Simulation summary

Calculations on monoclinic BiGaO3 (001) (space group P2_1/c) (15.1 Å thick film) with vdW-DF-C09 (remark: doubtful: it includes the strain energy of another functional's geometry) yield a surface energy per unit area of 0.61 J/m^2.